polar orthorhombic (Pca21) HfO2 with Ni on 3.12% of the cation sites and compensating vacancies on 1.56% of the O sites, stress-free, one quasi-random Hf31NiO63 cell, uniform polarization reversal with the polar and spacer layers swapping roles; HSE06 on r²SCAN+rVV10 geometries (remark: another path to the same state is lower); calculated band gap (at the transition state): 4.50 eV
NaCl-type MgO with 1 Be substituted for Mg per 16 formula units, Cm phase under (111) epitaxial strain to match TiN; DFT (LDA) (remark: not checked against measurements); calculated band gap: 4.79 eV
tetragonal (P42/nmc) Hf0.5Zr0.5O2 with La on 6.25% of the cation sites, Ce on 3.12% of the cation sites and compensating vacancies on 1.56% of the O sites, stress-free, one quasi-random Zr15Hf14La2CeO63 cell; r²SCAN+rVV10 (remark: not checked against measurements); calculated band gap (counting any defect levels): 2.33 eV
Li and Si co-doped wurtzite GaN (4.17% and 8.33% of cation sites, respectively), fully relaxed Ga42Si4Li2N48 supercell, one special quasi-random structure; hybrid DFT (HSE06) (remark: this method missed its lab check); calculated band gap (counting any defect levels): 2.85 eV
rock-salt Al0.67Sc0.33N with 18.8% of the cations replaced by Ca and 6.25% of the N atoms removed for charge neutrality, fully relaxed Al23Sc16Ca9N45 supercell, one special quasi-random structure; DFT (PBEsol) (remark: the same calculation in HSE06 missed its lab check); calculated band gap (counting any defect levels): 0.79 eV
polar orthorhombic (Pca21) ZrO2 with Mg on 3.12% of the cation sites and compensating vacancies on 1.56% of the O sites, (001) film, +2% biaxial strain, Zr31MgO63 SQS cell, homogeneous polarization switching via Pbcm with O crossing the cation planes; HSE06 on r²SCAN+rVV10 geometries; calculated band gap (at the transition state): 4.66 eV
P42/nmc-phase HfO2 with 6.25% Al and 3.12% Ti cation substitution, compensated by vacancies on 1.56% of the O sites, fully relaxed Hf29Al2TiO63 supercell, one special quasi-random structure; hybrid DFT (HSE06) (remark: not checked against measurements; the tetragonal cell is distorted, and is tetragonal only on average); calculated band gap (counting any defect levels): 4.97 eV
rock-salt GaN with 12.5% of the cations replaced by Mg and 4.17% of the N atoms removed for charge neutrality, fully relaxed Ga42Mg6N46 supercell, one special quasi-random structure; DFT (PBEsol) (remark: the same calculation in HSE06 missed its lab check); calculated band gap (counting any defect levels): 0.89 eV
P21/c-phase ZrO2 with 3.12% of cation sites La, 3.12% of cation sites Y and 1.56% of O sites vacant to compensate charge, fully relaxed Zr30LaYO63 supercell, one special quasi-random structure; hybrid DFT (HSE06) (remark: not checked against measurements); calculated band gap (counting any defect levels): 5.05 eV
wurtzite AlN with 4.17% B on the cation sublattice, (0001) film, biaxial strain ε = -3%, one quasi-random cation arrangement in an Al46B2N48 cell; HSE06 on r²SCAN+rVV10 geometries (remark: this method missed its lab check); calculated band gap (counting any defect levels): 6.07 eV
stack of MoSe2, WSe2 and WSe2 (bottom to top) in AbA BcB AbA stacking, site order bottom to top, uppercase = anion, coherently strained layers; HSE06 on r²SCAN+rVV10 geometries (remark: not checked against measurements); calculated band gap: 1.51 eV
180° domain wall on the (10-10) plane in wurtzite ZnSe, zigzag IDB* between domains of opposite polarity; HSE06 on r²SCAN+rVV10 geometries (remark: not checked against measurements; small changes of the gap are unreliable); calculated band gap (of a single domain, on the supercell's k-mesh): 2.38 eV; calculated band gap (with the walls, on the supercell's k-mesh): 2.42 eV; upward shift of the valence band top from its single-domain position: -0.01 eV; ΔE_CBM (vs. single domain): 0.03 eV